Calculated properties

r2SCAN+U run on barium iron oxide Ba₃Fe₃O₇ in #123 (remark: the magnetic order is undecided) finished: max. atomic moment = 3.77 Bohr magnetons, magnetization = 0.00 T, energetic preference for ferromagnetism over the lowest-lying alternative ordering = -119.1 meV per magnetic atom
r2SCAN meta-GGA run on thallium manganese bromide TlMnBr₄ in #148 finished: max. atomic moment = 3.80 Bohr magnetons, magnetization = 0.24 T, energetic preference for ferromagnetism over the lowest-lying alternative ordering = 15 meV per magnetic atom
r2SCAN+U run on zinc manganese oxide ZnMn₃O₄ in #2 finished: max. atomic moment = 4.02 Bohr magnetons, magnetization = 0.00 T, energetic preference for ferromagnetism over the lowest-lying alternative ordering = -100 meV per magnetic atom
r2SCAN meta-GGA run on strontium chromium ruthenium oxide Sr₂CrRuO₆ in #123 finished: max. atomic moment = 1.89 Bohr magnetons, magnetization = 0.00 T, abs((N_↑ − N_↓)/(N_↑ + N_↓)) at EF = 0.0 %, energetic preference for ferromagnetism over the lowest-lying alternative ordering = -51.3 meV per magnetic atom